Simulation summary

trigonal Nb₂Ta₂CN₃ (No. 156), neutral V_Ta (next to 3 C and 3 N), 32-atom simulation cell, with respect to the elemental phases; PET-OMat-S (machine-learned potential); E_f: 4.58 eV